DFT results

Within PET-OMat-S (machine-learned potential), Ta3Nb3Pt2 (Pmm2) is found to have a ΔH_f of -0.4 eV/atom.
Within PBEsol, HgGeS (Pmn21) is found to have a ΔH_f of -0.2 eV/atom.
Within MACE-MPA-0 (machine-learned potential), IrCo₄Ag (P3m1, trigonal) is found to have a ΔH_f of 0.2 eV/atom.
NiAg2CuIn2 (P3m1) was studied in LDA (remark: doubtful: it includes the strain energy of another functional's geometry), where its ΔH_f equals 0.0 eV/atom.
Within PET-OMat-S (machine-learned potential), Sc₄GaC₂Pb (P6̄m2, hexagonal) is found to have a ΔH_f of -0.6 eV/atom.
Within revTPSS, Ta₂Zn₃Al₃ (Pmmm, orthorhombic) (remark: doubtful: it includes the strain energy of another functional's geometry) is found to have a ΔH_f of -0.2 eV/atom.
Within vdW-DF-cx, HfRh₅ (Cmmm, orthorhombic) (remark: doubtful: it includes the strain energy of another functional's geometry) is found to have a ΔH_f of -0.5 eV/atom.
Ba₂UCu₂S₅ (C2/m, monoclinic) was studied in PBEsol, where its ΔH_f equals -1.4 eV/atom.
ordered CaGa₃Si₀.₅Ge₀.₅ (Amm2, orthorhombic) was studied in r2SCAN, where its ΔH_f equals -0.3 eV/atom.
Pb₃Be₂S₅ (I4/mmm, tetragonal) was studied in MACE-MPA-0 (machine-learned potential) (remark: doubtful: it relaxed to a cell whose proportions differ from the given one's by over 8%), where its ΔH_f equals -0.4 eV/atom.
ordered Sr₀.₅Ca₀.₅Co₄Sn₂ (I422, tetragonal) was studied in SevenNet-0 (machine-learned potential), where its ΔH_f equals -0.1 eV/atom.
YHfPt₂ (P4/mmm, tetragonal) was studied in r2SCAN, where its ΔH_f equals -1.2 eV/atom.
Within vdW-DF3-opt2, Sr₃TeS₆ (C2/m, monoclinic) (remark: doubtful: it includes the strain energy of another functional's geometry) is found to have a ΔH_f of -1.2 eV/atom.
Within r2SCAN, Hf₅Al₃ (I4/mcm, tetragonal) is found to have a ΔH_f of -0.3 eV/atom.
Sn4Pb2S3Te3 (P2/m) was studied in PBEsol, where its ΔH_f equals -0.3 eV/atom.
AuZn₅Ga₄ (R3̄m, rhombohedral) was studied in r2SCAN, where its ΔH_f equals 0.0 eV/atom.